Simulation summary

Compound; Space group; Case; Method; Computed band gap [eV]
Mg2 Pb3 S5; C2/m; -; HSE06 hybrid DFT; 1.5
Cs3RbRhO4; Cm; +5.4% shear strain between [010] and [100]; DFT (PBEsol); 0.3
Hg2 Mg1 Se3; Cc; -; TM; 0.4
Al2 Cu1 Mn1 Pt2 Ti2; P-4m2; -; HSE06 hybrid DFT; 0.0